| Compound | Functional | Remark | Result |
|---|---|---|---|
| NbRu(101)/GeS(100) stack | r2SCAN+rVV10 | - | shortest interatomic distance across the interface 2.45 angstrom; interface dipole potential 0.28 eV |
| diamond(111) covered by Y3Si5 | r²SCAN | - | interface energy 2.78 J/m² |
| Cu3Au(111)/Sc2O2S(0001) | r2SCAN+rVV10 with HSE06 band edges | this method failed a lab check: a barrier's change between two metals on one substrate | Schottky barrier height for electrons 1.16 eV; Schottky barrier height for holes 2.09 eV |
| TiSi(210)/LiOH(001) stack | r2SCAN+rVV10 | this method failed a lab check: work of separation | work of interfacial separation 0.46 J/m² |